DFT results

Task: estimate the DFT-HSE06 result for Al replacing Ge in hexagonal GeO2 (charge +1, spin 1, about C2 symmetry, nucleus: Ge with 4 O at 1.72 to 1.75 Å, 3.76 Å from the atom with the most spin, mean of 2 alike).
Answer: nuclear quadrupole coupling constant C_Q of ⁷³Ge 11.2 MHz, asymmetry of the EFG tensor 0.43, net spin within the atom's Voronoi cell 0.000 electrons, s contribution to the site's PAW-sphere spin magnetisation -0.001 electrons and d-orbital spin population in the atom's PAW sphere 0.001 electrons

Task: estimate the PBEsol on HSE06 geometries result for Ge replacing Ga next to Ca replacing Ga in GaN (charge +1, spin 1/2, about C1 symmetry, nucleus: Ge with 4 N at 1.83 to 1.89 Å, part of the defect, 4.92 Å from the atom with the most spin).
Answer: nuclear quadrupole coupling constant C_Q of ⁷³Ge 15.1 MHz and net spin within the atom's Voronoi cell 0.000 electrons